Calculated properties

- cubic PtK2 in Fm-3m, #225: r2SCAN+rVV10 total magnetic moment per atom 0.00 μB per atom
- rhombohedral Ga2MgLi2 in R-3m, #166: r²SCAN V/N 16.0 Å³ per atom
- tetragonal TlCsC4O4 in I-4m2, #119: r²SCAN total magnetic moment per atom 0.00 μB per atom
- C14 LuMg2 in P63/mmc: r²SCAN V/N 24.7 Å³ per atom
- Ag2PbHgCl6 in R-3, no spin: r2SCAN+rVV10 calculated density 5.31 g/cc, crystal binding energy relative to isolated atoms 2.71 eV/atom
- NaHgSb in Pnma: r2SCAN+rVV10 calculated density 6.43 g/cc, crystal binding energy relative to isolated atoms 1.81 eV/atom
- γ-P3N5: HSE06 E_form -0.27 eV/atom [lab value: P3N5 (phase not stated): formation enthalpy -71.4 kcal/mol (relative to white phosphorus)]
- trigonal ZrSeS in P3m1, #156: HSE06 with spin-orbit coupling where it matters electron band mass 0.66 mₑ
- rhombohedral Nb4C2PS2 in R3m, #160: r2SCAN+rVV10 free-carrier plasma frequency along the direction where it is highest 3.68 eV, plasma frequency anisotropy (ωp,max − ωp,min) 2.54 eV
- GaGeSe in R-3m: r2SCAN+rVV10 calculated density 5.09 g/cc, signed distance to the hull of all other phases (positive above) 8 meV atom⁻¹, crystal binding energy relative to isolated atoms 3.71 eV/atom
- K2NiF4-type ZrBa2O4: HSE06+D3 E_form -3.33 eV/atom
- monoclinic PbO in P2_1/m, #11: r²SCAN high-frequency relative permittivity 6.21